Crystal  Space group  System  Method  Remark  Result
TaN  P-62m  I trapped at a vacancy of N, I next to 5 Ta and 6 N, including the vacancy's formation, I taken from I2 gas, removed N referred to the pure element  r2SCAN  not checked against measurements; the small cell strains the trapped impurity, raising its energy  solution energy (without zero-point energy) 13.00 eV; solution energy (with zero-point energy) 13.04 eV
an O vacancy in amorphous In-Ga oxide (In:Ga = 1:5)  -  180-atom sample no. 3  HSE06 (relaxed in HSE06) + transition-state theory with r2SCAN prefactors  a learned potential made the glass; not checked against measurements; corrected for the glass's own relaxation  log10 of the diffusivity's Arrhenius prefactor in cm²/s (charge +2, 100 to 400 °C) -1.3
amorphous Ga-Zn mixed oxide with a molar Ga-to-Zn ratio of 1:2  -  O atom (bonded to 2 Ga and 1 Zn; 3.57 Å from the defect) at interstitial H (charge -1; as H on metal; nearest metals Zn at 1.6 Å, Ga at 2.9 Å, Zn at 3.0 Å, Zn at 3.2 Å and Ga at 3.4 Å)  r2SCAN  such values missed their lab check; a learned potential made the glass; usually not the lowest form at this charge  quadrupole coupling C_Q of ¹⁷O 5.86 MHz; field-gradient asymmetry η 0.54
aqueous conversion of [In(H3SiO4)2(H2O)5]⁺ (pentagonal bipyramidal, singlet, ligand bound by 2 O, protonated at O ×6) to [In(H3SiO4)2(H2O)4]⁺ (octahedral, singlet, ligand bound by 2 O, protonated at O ×6)  -  balanced by liquid water; ligand, in any protonation state: silicate  ωB97M-V/SMD//B3LYP-D4 with 12 explicit outer waters and a learned potential's vibrations  not checked against measurements; unsure by about 10 kJ/mol  standard Gibbs energy change at 25 °C 9.0 kJ/mol
O-vacancy defect in an a-Sn-Zn-O film composition of Sn:Zn = 2:1 (atomic)  -  mean over 5 sampled sites, local environment of O: 2 Sn + 1 Zn  HSE06  a learned potential made the glass; not checked against measurements  lowest single-hop barrier (charge +2, the vacancy moves) 0.69 eV
the gas-phase dissociation RhCp(vtms)(CO)⁺ → RhCp(vtms) + CO⁺  -  vtms: vinyltrimethylsilane  ωB97M-V//ωB97X-D3(BJ)  not checked against measurements  dissociation energy at 0 K 9.01 eV
the reaction 3 Ni(EtCp)2(g) + 11/2 AlCl3(g) → Ni3Al(s) + 9/2 AlCl(g) + 21 C2H2(g) + 12 HCl(g)  -  -  optB88-vdW//rev-vdW-DF2  this method missed its lab check, putting depositions too far uphill  electronic reaction energy 65.07 eV; reaction free energy with each gas at 1 bar (200 °C) 40.33 eV; reaction free energy with each gas at 1 bar (300 °C) 35.86 eV; reaction free energy with each gas at 1 bar (400 °C) 31.36 eV
diamond cubic silicon  Fd-3m  Pt–Zn defect pair (Pt(Si)–Zn(Si)), charge -1, spin 1/2, about Cs symmetry, nucleus: Si with 4 Si at 2.35 to 2.36 Å, 3.92 Å from the atom with the most spin, mean of 2 alike  PBEsol on HSE06 geometries  sensitive to the k-mesh  net spin on the atom (in its Voronoi cell) 0.017 electrons
an extra Ti atom in amorphous LaAlO3  -  charge +4, mean over cells' lowest sites  r2SCAN  this method missed its lab check; a learned potential made the glass  distance from Ti to its nearest atom 1.81 Å
fluorinated α-Al2O3(0001) with 15.3 F/nm²  -  ligand transfer F* + SiCl4 → Cl* + SiFCl3, which hands Cl to a top Al atom (originally bonded to 3 O and 3 F; already with 2 Cl in place of as many F), surface unit cell of 1.37 nm²  rev-vdW-DF2//r2SCAN+rVV10  not checked against measurements; a state may be metastable  reaction energy (from the separated reactants to the separated products, in the surface's lowest form found) 0.87 eV
Bi at the Ta-terminated Cu(111)/B1-TaN(111) coincidence interface  -  A = 0.72 nm² per solute, coincidence lattice of 13:9 surface meshes, azimuthal rotation 13.9°, TaN strained by -2.3% and -2.3%  r2SCAN  this method missed its lab check; an idealized interface, with no sites tried inside the TaN; the partner has distorted; the conductor would break within itself first  Rice-Wang change in the work of separation per solute atom (negative if embrittling) (solute on the Cu fracture surface) -2.41 eV; change in the work of separation per area (solute on the Cu fracture surface) -0.54 J/m²
Co substituting for Al at the Σ11 (113)[1-10] symmetric tilt grain boundary of L1₂ Al3Sc  -  with 1.81 solute atoms per square nanometre  PBEsol + Landauer transport  the same calculation in r2SCAN missed its lab check on pure metals' clean boundaries; the solute hardly binds there; the solute's site lies off the boundary plane; what a magnetic solute adds depends strongly on the functional; the functionals differ on the solute's moment; may not be converged  specific resistance of one spin channel alone (spin up) 3.72 fΩ m²; specific resistance of one spin channel alone (spin down) 3.75 fΩ m²
diffusion of the interstitial C along the (112)[1-10] symmetric tilt grain boundary in θ-CuAl2  -  -  RPBE  not checked against measurements; some host atoms leave their sites in the lowest form  segregation energy from the same defect in bulk CuAl2 (negative if bound) -0.28 eV
thermal (non-plasma) ALD of W on W(110): W((CH3)3CN)2(N(CH3)2)2 → O2 → CH3OH  -  doses: 10 Pa for 2 s then 100 Pa for 10 s then 100 Pa for 10 s, with 5 s purges  a mean-field microkinetic model on RPBE//rev-vdW-DF2 (worse than guessing on published processes)  this model missed its lab check; the model has no sink for the precursor's carbon, so any that stays limits growth; saturation is unsure, as dense layers rebuild the surface; no growth of W; that may be false, as this functional puts deposition too far uphill  net W growth per cycle (200 °C) 0.00 atoms/nm²; net W growth per cycle (300 °C) 0.00 atoms/nm²; net W growth per cycle (400 °C) 0.00 atoms/nm²
MnCl2(10-14) surface  -  reaction MnBr* + Cl* → Mn vacancy + MnClBr(g) at a top Mn atom (originally bonded to 5 Cl), surface unit cell of 1.58 nm²  r2SCAN+rVV10  not checked against measurements  desorption energy of the etch product 2.82 eV
combined attack of HF and H3O⁺ in water that cleaves the Ti–N bond of the oxidized titanium nitride surface model TiF3-NHTi(OH)3  -  pathway with the new ligand coordinating to the metal first, 3 additional explicit waters, preformed etchant complex at 1 mol/L  ωB97M-V/SMD//B3LYP-D4  this method missed its lab check; the change with temperature is unreliable; the metal has fewer neighbors than in many solids, so may react far more easily than its film; the metal may hold too few waters; ωB97M-V's barriers on metals are below measured ones; forms with a further bridge, which can be much lower, were left out  Gibbs energy barrier at 80 °C (largest rise from the reactants or any minimum reached first) 46.4 kJ/mol; log10 of the Eyring rate per bond in s⁻¹ (80 °C, 1 mol/L of preassociated etchant) 6.0
an O vacancy with added 2 F near the interface of amorphous La2O3 on amorphous SiO2  -  1.8 Å into the amorphous La2O3 from interface 1  HSE06  one site in one model  net spin moment (charge state +2) 0.00 μB
first-order saddle point on the gas-phase protolysis pathway from MoH3Cl + H2 to MoH4 + HCl  -  on the triplet potential energy surface  ωB97X-D3(BJ)  -  Mo-Cl distance (breaking bond) 2.68 Å; Mo-Cl Mayer bond order (breaking bond) 0.28; H-H distance (breaking bond) 2.17 Å; H-H Mayer bond order (breaking bond) 0.02; Mo-H distance (forming bond) 1.70 Å; Mo-H Mayer bond order (forming bond) 0.93
α-cristobalite SiO2(101) with a single-silanol density of 4.9 nm⁻²  -  band of the bend of OH bonded to Si (mixed with the bend of CH bonded to two C and Hf; Si-O stretch of OH bonded to Si; the lower in wavenumber of 2 such; one mode per cell) at the reacting site before the step O-Hf(C5H5)2Cl* + H2O → O-Hf(C5H5)2(OH)* + HCl (earlier: HfCp2Cl2 binds at O-H and loses Cl as HCl), 1.6 nm² supercell  rev-vdW-DF2  such values missed their lab check in r2SCAN+rVV10  harmonic wavenumber 864 cm-1
o-hafnia  Pca21  Sc–Ta defect pair (Sc(Hf)–Ta(Hf)), charge -1, spin 1/2, about C1 symmetry, nucleus: Sc with 7 O at 2.12 to 2.34 Å, part of the defect, 3.67 Å from the atom with the most spin  r2SCAN on HSE06 geometries  not checked against measurements; the electron may be partly the host's own  quadrupole coupling eQVzz/h of ⁴⁵Sc 11.1 MHz
CrSi2  P6222  C40 structure, in shear on (11-21) along [1-100], other stresses relaxed  RPBE  -  true shear stress (at 21% shear strain) 21.9 GPa; true shear stress (at 22.8% shear strain) 21.8 GPa; true shear stress (at 24.5% shear strain) 20.7 GPa
decomposition of adsorbed NbF5 to adsorbed NbF4 and adsorbed F on silicon-terminated NbSi2(10-12) with 13.7 preadsorbed silicon atoms per square nanometer  -  1.53 nm² surface supercell  rev-vdW-DF2  the layer has a lower arrangement that the search missed  Nb-F distance in the transition state (breaking bond) 2.85 Å; magnitude of the transition state's imaginary frequency (rigid slab) 30 cm-1; net Bader charge on the adsorbate in the transition state -0.76 e; zero-point correction to the forward barrier -0.01 eV
amorphous oxide with a metal composition of In:Ga:Zn = 1:2:1  -  O atom (bonded to 1 In, 1 Ga and 1 Zn at 1.80 to 2.06 Å), defect-free, melt-quenched sample 5  HSE06 on r2SCAN geometries  such values missed their lab check; a learned potential made the glass  quadrupole coupling C_Q of ¹⁷O 5.03 MHz
hydroxylated monoclinic ZrO2(-111), with 2.3 terminal OH, 2.3 bridging OH and 2.3 H2O per nm²  -  reaction O-H* + Si2Cl6 → O-Si(SiCl3)Cl2* + HCl (first ligand exchange; SiCl3 = trichlorosilyl), 1.33 nm² cell  HSE06-D3(BJ)//r2SCAN+rVV10  r2SCAN+rVV10 missed its lab check on barriers; a higher saddle may lie on the way; other bonds change too; the saddle covers only a later part of the step; the saddle covers only part of the step  reverse barrier (from the adsorbed products) 0.07 eV
the gas-phase dissociative ionization e⁻ + Ru(CO)(tBu-dad) → Ru(tBu-dad) + CO⁺ + 2 e⁻  -  tBu-dad: 1,4-di-tert-butyl-1,4-diazabutadiene  ωB97M-V//ωB97X-D3(BJ)  not checked against measurements; a ground state's spin is unsure  thermochemical threshold energy at 0 K 16.26 eV
Si0.5Ge0.5(100) surface with OH on the dimer Si and H on the dimer Ge, in a zigzag pattern along each row  -  band of the bend of GeH bonded to Ge and two Si (2 modes per cell) at the reacting site after the step O-H* + SiMe3(NMe2) → O-SiMe3* + HNMe2, 1.2 nm² supercell  rev-vdW-DF2  one random arrangement of the alloy; the product may have lower forms  harmonic wavenumber (intensity-weighted mean) 548 cm-1
an As vacancy with added F near the interface of Al2O3 on As-terminated GaAs(001)  -  0.7 Å into the GaAs from interface 1, the upper As-terminated (001) face of GaAs against Al2O3  r2SCAN  one site in one model; a metastable level in HSE06; its depth differs with its charge; the same calculation in HSE06 missed its lab check  transition level above valence band of GaAs (+2/+1) 0.31 eV
zircon-type hafnium silicate  -  Al–vacancy defect pair (Al(Si)–V(O)), charge 0, spin 1/2, about Cs symmetry, nucleus: O with 1 Al at 1.72 Å and 2 Hf at 2.04 to 2.20 Å, 1.72 Å from the atom with the most spin, mean of 2 alike  HSE06  -  isotropic ¹⁷O hyperfine coupling a -14.5 MHz; axial ¹⁷O hyperfine coupling b (A∥ = a + 2b) -3.78 MHz; quadrupole coupling eQVzz/h of ¹⁷O 1.66 MHz; field-gradient asymmetry η 0.03; net spin on the atom (in its Voronoi cell) 0.023 electrons; net s spin on the atom (in its PAW sphere) 0.002 electrons
an Al vacancy near the interface of SiO2 on the polar faces of Al0.25Ga0.75N  -  5.9 Å into the Al0.25Ga0.75N from interface 1, the metal face, (0001), of Al0.25Ga0.75N against SiO2, at a site bonded to 4 N  r2SCAN  one site in one model; a broken-symmetry spin state; the same calculation in HSE06 missed its lab check  transition level above valence band of Al0.25Ga0.75N (0/-1) 0.60 eV
H-adsorbed GaN(10-10) (θ = 2.0 H/nm², initially adsorbate-free surface)  -  surface unit cell of 0.99 nm²  r2SCAN+rVV10  from a provisional projection  mean ICOHP of the intact back bonds to Ga before the modification (surface N bonded to 1 H of the added atoms) -7.05 eV; mean ICOHP of the intact back bonds to Ga after the modification (surface N bonded to 1 H of the added atoms) -5.50 eV
wet-etch step in which H3PO4 in water breaks the Si-O bond of the SiO2 cluster model Si(OH)2F-OSi(OH)3  -  1 extra explicit H2O, 1 M etchant, associative mechanism  B3LYP-D4/C-PCM  this method missed its lab check  Gibbs energy rise at 25 °C (between the two points that set ωB97M-V's barrier) 44.5 kJ/mol
SiHCl3 on the rutile TiO2 (110) surface, bare  -  molecular adsorption, coverage 0.87 nm⁻²  r2SCAN+rVV10  at best metastable, as a reacted form is lower in r2SCAN+rVV10  shortest bond from adsorbate Cl to surface Ti 2.90 Å; largest change in Si-Cl bond length on adsorption 0.024 Å; largest change in Si-H bond length on adsorption -0.008 Å